Calculations on Co(CO)3(NO) adsorbed on Si-terminated CoSi2(111) precovered with 8.1 Cl per nm² (1.12 nm² cell) with rev-vdW-DF2 (remark: the surface itself rearranges) yield a r$_{max}$(Co–C), adsorbate-internal bonds of 1.80 Å, a r(C–O) within the adsorbate of 1.15 Å, a r(Co–N) within the adsorbate of 1.65 Å and a r(N–O) within the adsorbate of 1.16 Å.